Simulation summary

With r2SCAN, we obtain for the O-Si pair (OP–SiIn) in InP (indium phosphide) (charge 0, atom: P with 1 Si at 2.28 Å and 3 In at 2.58 to 2.62 Å, 2.3 Å from the defect) a Bader charge of P (ground state) of -1.06 e and a change in the Bader charge of P (from the perfect crystal) of -0.24 e.